First-principles data

LiHf2Ti (P4/mmm) by DFT-r2SCAN → mean atomic volume 19.9 Å³/atom
AlGaScN₃ (Imm2, no. 44), at 5 GPa by WC → calculated minimum direct band gap 2.060 eV
LaIr2 (Fd-3m) by vdW-DF-C09 → density of electronic states g(E) within roughly 0.2 eV on either side of the Fermi level 0.549 states/eV per atom
NiGe (P4/nmm, no. 129) by HISS → calculated band-gap energy 0.00 eV
MoCuO₄-III (P-1, no. 2), -4.5% biaxial strain in the (010) plane by DFT-r2SCAN (remark: not the ground state; doubtful: two programs disagree under PBEsol) → total magnetic moment per atom 0.17 μB per atom
GaAlO₂Cl₂ (Pmm2, no. 25) by vdW-DF3-opt1 → calculated minimum direct band gap 4.233 eV
BiNa₃S₄ (I-42m, no. 121) by r²SCAN+SOC → enthalpy of formation -0.74 eV atom⁻¹
SnGaAgS₄ (I-4, no. 82) by r²SCAN+SOC → calculated minimum direct band gap 1.945 eV
PbKCsF₆ (P3m1, no. 156), -3% biaxial strain in the (0001) plane by DFT-PBEsol → mean atomic volume 17.8 Å³/atom
Zr2SSe2Te (Pm), +0.8% uniaxial strain along [001] by rVV10 → mean atomic volume 27.3 Å³/atom
Li₂KCsTe₂ (P4mm, no. 99) by vdW-DF2 → mean atomic volume 35.4 Å³/atom
W₂Ti₂GeSi (P4mm, no. 99) by DFT (LDA) → density of electronic states g(E) within roughly 0.2 eV on either side of the Fermi level 0.664 states/eV per atom
PbCsBr₂Cl (Cmc2₁, no. 36) by DFT-PBEsol → isotropic aggregate V_P 2.295 km/s, transverse sound velocity v_t of the polycrystalline aggregate 1.181 km/s, θ_D^el 119.7 K
CuNiAs₂ (P-3m1, no. 164) by DFT-PBEsol → mean atomic volume 14.7 Å³/atom
NbRb₂SeCl₅ (I4mm, no. 107), at 4 GPa by DFT-PBEsol (remark: doubtful) → static dielectric constant κ 8.2
InGaAl2P4 (Amm2), -0.5% biaxial strain in the (001) plane by DFT (LDA) → calculated band-gap energy 1.21 eV